Computed values

Task: estimate the vdW-DF3-opt1 result for a neutral arsenic-on-antimony antisite (site 2 of 3) in ordered AlAs$_{0.4}$Sb$_{0.6}$ in R3m, #160 (40-site supercell, all Δμ = 0 relative to the elemental phases) (remark: doubtful: it includes the strain energy of another functional's geometry).
Answer: defect formation enthalpy ΔH$_{f}$ -0.7 eV

Task: estimate the PET-OMat-S (machine-learned potential) result for NbIr$_{2}$ in I4$_{1}$/amd, #141.
Answer: atomic volume 16 Å^3/atom

Q: What does PBEsol+D3(BJ) give for ordered Al$_{1.5}$Ga$_{0.5}$Se$_{3}$ in Cm, #8 (remark: doubtful: it includes the strain energy of another functional's geometry)?
A: The E$_{f}$ is -0.6 eV atom⁻¹.

Task: estimate the r²SCAN+rVV10 result for CoPtNiSi3 in R3m.
Answer: density of electronic states g(E) within roughly 0.4 eV on either side of the Fermi level 0.453 states/eV per atom

Task: estimate the r²SCANh result for Fr$_{5}$RbH$_{2}$Cl$_{4}$ in Cm, #8 (pair arrangement: intermediate) (remark: doubtful: it includes the strain energy of another functional's geometry).
Answer: pair interaction energy (negative = attractive) -0.068 eV

Task: estimate the SevenNet-0 (machine-learned potential) result for tin substituting for germanium in beta-SrGeP$_{2}$O$_{8}$ (1 in every 4 substituted).
Answer: substitutional energy -0.1 eV

Task: estimate the DFT-r2SCAN result for a (101)-oriented surface of YbPb in P4/mmm, #123 (t$_{film}$ = 13.8 Å) (remark: doubtful).
Answer: mean distance to the closest neighbouring atom 3.334 Å, slab thickness between the outermost nuclei 11.27 Å and separation of the closest pair of atoms 3.318 Å

Task: estimate the DFT-HSE06 result for antimony substituting for chromium (site 2 of 2) in RbCrCl$_{3}$ in C2/c, #15 (1 in every 8 substituted) (remark: not the ground state).
Answer: a-axis lattice constant 12.47 Å, unit cell dimension b 7.155 Å, cell length c 13.45 Å, average nearest-neighbor distance at the 4-coordinate dopant site 2.675 Å and relative change in mean atomic volume 3.890 %

Q: What does HISS give for a neutral rhodium monovacancy (site 3 of 3) in ordered LaRh$_{2}$Ga$_{1.5}$Al$_{0.5}$ in P-4m2, #115 (cell size N$_{atoms}$ = 30)?
A: The density of electronic states g(E) within roughly 0.4 eV on either side of the Fermi level is 0.422 states/eV per atom.

Q: What does DFT-PBEsol give for a (110)-oriented surface of V$_{2}$Sn in I4/mmm, #139 (t$_{film}$ = 11.4 Å)?
A: The density of electronic states g(E) within roughly 0.2 eV on either side of the Fermi level is 1.155 states/eV per atom.

Task: estimate the DFT-HSE06 result for PbRuTeO$_{6}$ in P312, #149.
Answer: theoretical largest energy gap near the Fermi level 1.430 eV, theoretical energy gap between occupied and unoccupied states 1.430 eV and largest atomic spin magnetic moment 1.537 μ_B

Q: What does DFT-r2SCAN give for antimony substituting for germanium in full-Heusler MnCo$_{2}$Ge (1 in every 8 substituted)?
A: The density of electronic states g(E) within roughly 0.4 eV on either side of the Fermi level is 0.358 states/eV per atom, the near-E$_{F}$ spin polarization is 58.09 %, the net μ$_{spin}$ per cell is 41.1 μ_B and the largest atomic spin magnetic moment is 3.328 μ_B.